| crystal | symmetry | case | method | remark | result |
|---|---|---|---|---|---|
| alpha-quartz silicon(IV) oxide | P3221, no. 154 | Mg(Si)-Li(i) pair, total magnetization (μB): 1 for q = +2, 2 for q = +1, metastable minimum for q = +1 | r2SCAN | it has rearranged away from the named sites; the same atoms are lower as another defect; one charge would lose its carrier to a band; this method missed its lab check | (2+/+) CTL above the VBM -0.21 eV; (2+/+) CTL below the CBM 6.82 eV |
| gas-phase abstraction Cu(N,N'-diisopropylacetamidinate) + O → Cu(CH3CH(CH3)NC(CH3)NC(CH3)CH3) + OH | - | iPr-amd: N,N'-diisopropylacetamidinate | transition-state theory with Eckart tunneling on PW6B95-D3(BJ)//ωB97X-D3(BJ) | not checked against measurements; in ωB97M-V at 300 °C it's limited by collisions, so only an upper bound; overstated, as the saddle lies below the reactants; the pair may be trapped as a complex | log10 k at 100 °C (high-pressure limit, k in cm³ molecule⁻¹ s⁻¹) -9.2; log10 k at 200 °C (high-pressure limit, k in cm³ molecule⁻¹ s⁻¹) -9.2; log10 k at 300 °C (high-pressure limit, k in cm³ molecule⁻¹ s⁻¹) -9.1; log10 k at 400 °C (high-pressure limit, k in cm³ molecule⁻¹ s⁻¹) -9.1 |
| dissociation of adsorbed N2H4 into adsorbed NH2NH and H on I-precovered Mo(321) (6.3 I atoms per nm²) | - | simulation cell of 1.11 nm² in the surface plane | RPBE//rev-vdW-DF2 | not checked against measurements | reaction energy with each species adsorbed separately -0.55 eV |
| non-crystalline Ga-Zn oxide of metal composition Ga:Zn = 1:1 | - | 90 O atoms, defect-free, melt-quenched sample 8 | r2SCAN | not checked against measurements; a learned potential made the glass | initial-state contribution to the oxygen 1s binding-energy shift, averaged over the 33 sites bonded to 2 gallium and 1 zinc atoms and referenced to the average of all oxygen sites 0.02 eV; initial-state contribution to the oxygen 1s binding-energy shift, averaged over the 12 sites bonded to 2 gallium and 2 zinc atoms and referenced to the average of all oxygen sites 0.09 eV; site-averaged O 1s binding energy shift ΔE_B neglecting final-state effects for the 7 atoms with a first coordination shell of 3 Ga, relative to the overall O average 0.36 eV; initial-state contribution to the oxygen 1s binding-energy shift, averaged over the 12 sites bonded to 1 gallium and 2 zinc atoms and referenced to the average of all oxygen sites -0.43 eV; initial-state contribution to the oxygen 1s binding-energy shift, averaged over the 19 sites bonded to 1 gallium and 3 zinc atoms and referenced to the average of all oxygen sites 0.14 eV |
| cubic yttrium sesquioxide | Ia-3, no. 206 | N(O)-Vac(Y) pair, charge +4, C1 symmetry, local vibrational mode: the 4th highest of 6 | r2SCAN | its lab check passed, but had no case like this | harmonic wavenumber shift Δν for ¹⁵N-for-¹⁴N substitution at the defect's nitrogen atom -19.5 1/cm |
| cobalt metal | Fm-3m, no. 225 | freestanding [111]-oriented nanowire, 0.83 nm in diameter,, 31 atoms/cell | RPBE on rescaled PBEsol geometries | not checked against measurements | energy per atom relative to the bulk crystal at 0 K 0.768 eV per atom; excess energy per unit nominal surface area at 0 K 2.33 J/m² |
| AlEt3 adsorbed on bare β-Si3N4(0001) | - | adsorbed without dissociation, 0.67/nm² | RPBE-D3//r2SCAN+rVV10 | not checked against measurements; counts from the monomer, though the vapour can be largely dimers; the surface is metastable, as it has a lower form; at best metastable, as a reacted form is lower in r2SCAN+rVV10 | E_slab+ads − E_slab − E_ads,free -3.62 eV |
| clean Pd(111) | - | Cl atom (in Cl3Si; bonded to Si; one of 2 alike) of reacted Si2Cl6 (split into Cl3Si (on Pd), 2 × Cl (on Pd) and ClSi (on Pd)), surface concentration Γ = 0.95 nm⁻² | RPBE ΔSCF on r2SCAN+rVV10 geometries | its lab check passed, but had no case like this; other products may be lower | BE(Cl 2p3/2) relative to the Fermi edge with single-line experimental calibration 198.31 eV |
| titanium disilicide | Fddd, no. 70 | C54 structure, axes b < a < c, in hydrostatic tension | r2SCAN | - | minimum phonon frequency over q-points commensurate with a small supercell at an average linear strain of 6% (excluding acoustic modes at Γ, imaginary given as negative) 3.40 THz; minimum phonon frequency over q-points commensurate with a small supercell at an average linear strain of 8% (excluding acoustic modes at Γ, imaginary given as negative) 2.17 THz |
| amorphous InGaZnO4 with 6.9 OH/nm² | - | band of the Si-N stretch of NH bonded to C and Si (mixed with the rock of SiH2 bonded to N and O; one mode per cell) at the reacting site before the step O-SiH2(NHtBu)* + H2O → O-SiH2(OH)* + tBuNH2 (earlier: SiH2(NHtBu)2 binds at O-H and loses NHtBu as tBuNH2), lateral cell size 1.2 nm² | r2SCAN+rVV10 | not checked against measurements; one small patch, and a learned potential made the glass | infrared band strength per cell for out-of-plane polarisation 3.8 km/mol |
| clean Ru(0001) | - | band of the C-H stretch of CH3 bonded to N (the higher in wavenumber of 2 such; 2 modes per cell) at the reacting site before the step SiMe3* → SiMe2* + Me* (earlier: SiMe3(NMe2) dissociates at its bond to NMe2), lateral cell size 1.0 nm² | r2SCAN+rVV10 | - | average interatomic distance in the bonds that stretch 1.100 angstrom; Cartesian interatomic force constant along the bond 27.8 eV/Å² |
| gaseous Ti2(C5Me5)2F6 | - | derived from the crystal (space group P21/c, 6 formula units per primitive cell) | rev-vdW-DF2 | - | dipole moment μ 0.03 D; mean bond length ⟨d(Ti–F)⟩ 1.929 angstrom; mean bond length ⟨d(Ti–C)⟩ 2.368 angstrom; mean ligand-bridged Ti–Ti distance 3.329 angstrom |
| TiN(111), with a full layer of NH in the places of the next N | - | reaction N-Ti(C5H5)(NMe2)2* + NH3 → N-Ti(C5H5)(NH2)(NMe2)* + HNMe2 (co-reactant's ligand exchange; following N-H* + TiCp(NMe2)3 → N-Ti(C5H5)(NMe2)2* + HNMe2; the grafted Ti is bonded to one N of the surface), 0.93 nm² cell | r2SCAN+rVV10 | this method missed its lab check on barriers; a higher saddle may lie on the way | activation energy with respect to the adsorbed reactant 1.14 eV; transition state energy with respect to the isolated reactants 0.70 eV; E_a,rev (from adsorbed products) 1.01 eV |
| BAs (F-43m) with Sn replacing 1.56% of the B atoms (5.7×10²⁰ cm⁻³) | - | neutral dopants in a periodic supercell, undoped r2SCAN lattice parameters, without SOC | TASK on r2SCAN geometries | the same calculation in HSE06 missed its lab check | calculated doping-induced band gap change between the host-like band edges -0.068 eV |
| F atom adsorbed on the Rh(100) surface | - | - | detailed balance with unit sticking on optB88-vdW//rev-vdW-DF2 | the same calculation in rev-vdW-DF2 missed its lab check on binding energies | log10 of the rate constant for desorption in s⁻¹ at 200 °C -27.9; log10 of the rate constant for desorption in s⁻¹ at 300 °C -20.5; log10 of the rate constant for desorption in s⁻¹ at 400 °C -15.3 |
| initially bare Au(111), after adsorbing 20.6 Cl per nm² | - | reaction Cl(g) → Cl(surface), 0.87 nm² cell | r2SCAN+rVV10 | this method missed its lab check; a lower structure may exist; a rebuilt layer, which a real surface needn't reach | average ΔE of reaction over the coverage range from zero to the present coverage -2.06 eV |
| bare θ-TaN(0001), ending in Ta | - | Ru atom (bonded to 3 Ta of the surface) of reacted RuO4 (split into Ru (on Ta) and 4 × O (on Ta)), surface concentration Γ = 1.12 nm⁻² | PBEsol ΔSCF on r2SCAN+rVV10 geometries | its lab check passed, but had no case like this; the surface is metastable, as it has a lower form; its calibration, in a metal, may not carry over; other products may be lower; less sure for a transition metal in a compound | BE(Ru 3d5/2) relative to the Fermi edge with single-line experimental calibration 279.08 eV |
| osmium | P63/mmc, no. 194 | fluorine interstitial at the I_2 intrinsic stacking fault on the (0001) plane | r2SCAN | not checked against measurements | minimum segregation energy over the fault sites (E_seg < 0 when bound) -2.376 eV |
| H-decorated N vacancy close to the interface of Si3N4 on Si(001) | - | z = 3.7 Å into amorphous Si3N4, with z = 0 at interface 1 | r2SCAN | one site in one model; one charge is only metastable; the same calculation in HSE06 missed its lab check | ε(0/-1) − E_VBM, Si 2.07 eV |
| reaction 5 TiCpCl3(g) + 7 SiH3CH3(g) → Ti5Si3(s) + 5 CpH(g) + 7/2 C2H4(g) + 4 SiH3Cl(g) + 11 HCl(g) | - | - | rev-vdW-DF2 | this method missed its lab check, putting depositions too far uphill | reaction energy without zero-point or thermal corrections 20.97 eV; reaction free energy at 200 °C with each gas at 1 bar 13.11 eV; reaction free energy at 300 °C with each gas at 1 bar 11.62 eV; reaction free energy at 400 °C with each gas at 1 bar 10.14 eV |
| nickel disilicide | Fm-3m, no. 225 | fluorite lattice, pulled along [100], free to deform laterally and in shear | r2SCAN | past the first instability in r2SCAN | length of the most stretched Si–Si bond at 70% tensile strain 4.576 angstrom |
| Zr(cyclo[CCHCHCHCH]) adsorbed on Al-terminated D023-ZrAl3(110) | - | - | rev-vdW-DF2 | this method missed its lab check | formation energy with Zr(s), CH4(g) and H2(g) as reference states 4.29 eV |
| cyclo[CH2CH2CH2CH2CHCH] adsorbate on the Mo/Si-terminated (110) surface of the tetragonal polymorph of MoSi2 | - | - | optB88-vdW//rev-vdW-DF2 | the same calculation in rev-vdW-DF2 missed its lab check on binding energies | Gibbs free energy change on adsorption (harmonic) at 200 °C and 10 Pa 0.06 eV; Gibbs free energy change on adsorption (harmonic) at 300 °C and 10 Pa 0.35 eV; Gibbs free energy change on adsorption (harmonic) at 400 °C and 10 Pa 0.63 eV |
| tetragonal barium metatitanate | P4mm, no. 99 | Y(Ti), under the most favourable growth conditions for the dopant, Δμ_Y = -8.18 eV and Δμ_Ti = -8.88 eV relative to the elemental phases | r2SCAN with HSE06 band edges | the perfect host is probably unstable at 0 K; not checked against measurements | charge-state +1 formation energy (E_F at the VB maximum) 1.36 eV |
| reaction Ru(acac)3* → Ru(acac)2* + acac* on Al-terminated RuAl(100) precovered with 4.3 C2H5 per nm² | - | 1.61 nm² cell, acac: acetylacetonate | harmonic transition-state theory on RPBE//rev-vdW-DF2 | a lower path may have been missed; only an estimate, as no saddle converged; may be too fast, as any rise to the separated fragments isn't counted | log₁₀ of the reaction probability per gas-surface collision at 300 °C, without blocking by the layer -66.8 |
| gaseous CuH(vtms) | - | name: hydrido(vinyltrimethylsilane)copper | G0W0@ωB97X-D3(BJ)//ωB97X-D3(BJ) | not checked against measurements | binding energy of occupied level 13, counted from the highest, with levels of like energy grouped 15.1 eV; binding energy of occupied level 14, counted from the highest, with levels of like energy grouped 15.9 eV; binding energy of occupied level 15, counted from the highest, with levels of like energy grouped 16.9 eV; binding energy of occupied level 16, counted from the highest, with levels of like energy grouped 19.9 eV; binding energy of occupied level 17, counted from the highest, with levels of like energy grouped 22.3 eV; binding energy of occupied level 18, counted from the highest, with levels of like energy grouped 23.2 eV |
| Mg- and Nb-codoped o-Hf0.5Zr0.5O2 (Pca2₁), Mg at 6.25% and Nb at 12.5% of the cation sublattice | - | no applied stress, one quasirandom Hf13Zr13Nb4Mg2O64 supercell, single-domain homogeneous reversal by way of the T phase (P4_2/nmc) | LDA | not checked against measurements; the tetragonal structure is distorted | transition-state energy for polarization switching, relative to the initial polar state 50.8 meV per formula unit; ΔE(reversed − initial), same dopant site occupancy -7.8 meV per formula unit; P_s = ΔP/2 along the c axis 56.3 μC cm⁻² |
| bare Ta(110) | - | S atom (bonded to H and C, and to 2 Ta of the surface) of intact adsorbed EtSH, coverage 0.81 per nm² | r2SCAN ΔSCF on r2SCAN+rVV10 geometries | its lab check passed, but had no case like this; at best metastable, as a reacted form is lower | BE(S 2p3/2) relative to the Fermi edge with single-line experimental calibration 163.78 eV |
| Ba- and Mo-codoped o-HfO2 (Pca2₁), Ba at 3.12% and Mo at 3.12% of the cation sublattice | - | cell and ions relaxed to zero stress, single Hf30BaMoO64 SQS cell, single-domain state, 1 along the long axis, 3 along P measured from the fluorite phase | PBEsol | not checked against measurements; functionals disagree widely | piezoelectric tensor component e33 -1.60 C/m2 |
| wurtzite AlN | P63mc | Ge on Al's site next to Si on Al's site, charge 0 | r2SCAN | such values missed their lab check | defect-induced change in the 1s binding energy of one nitrogen atom 1.6 Å from the center of the defect (initial-state model, relative to the perfect crystal) -0.69 eV; defect-induced change in the 1s binding energy of one nitrogen atom 2.2 Å from the center of the defect (initial-state model, relative to the perfect crystal) 0.23 eV; N 1s core-electron binding energy shift ΔCEBE referenced to defect-free bulk (initial-state model, mean of 2 atoms at a distance of 2.3 Å from the defect centre) 0.90 eV; N 1s core-electron binding energy shift ΔCEBE referenced to defect-free bulk (initial-state model, mean of 2 atoms at a distance of 3.2 Å from the defect centre) 0.00 eV; defect-induced change in the 1s binding energy of one nitrogen atom 3.3 Å from the center of the defect (initial-state model, relative to the perfect crystal) 0.13 eV; N 1s core-electron binding energy shift ΔCEBE referenced to defect-free bulk (initial-state model, mean of 2 atoms at a distance of 4.0 Å from the defect centre) -0.47 eV |
| tantalum trialuminide | I4/mmm, no. 139 | D0_22, (001)[010] shear superposed on 4 GPa hydrostatic pressure, other stresses relaxed, stress and strain counted from the hydrostatically loaded cell | RPBE | - | Cauchy shear stress at 21% shear strain 16.7 GPa |
| inverse spinel dizinc stannate | P4122, no. 91 | Mo(i) | HSE06 | this charge state isn't settled | nearest-neighbor Mo-O distance (charge state +6) 1.78 angstrom; nearest-neighbor Mo-O distance (charge state +5) 1.90 angstrom |